{"formula": "slab model of the orthorhombic Pca21 ZrO2 (111) surface (free-standing, 6 cation layers)", "case": "polar axis c, with 1 × (OH⁻ added on the positive face and H⁺ added on the negative face), doped with 1 Al for Zr and 1 interstitial H per 46 Å² cell, dopants in the middle layers", "xc": "r2SCAN+rVV10", "remark": "not checked against measurements", "mean effective co-ordination number of aluminum": 5.9, "average Al–ligand distance in the first coordination shell [angstrom]": 1.943, "average q_Bader(Al) [e]": 2.52, "nearest Al–H separation [angstrom]": 2.17, "bond-vector change averaged over bonds far from the dopants [angstrom]": 0.02}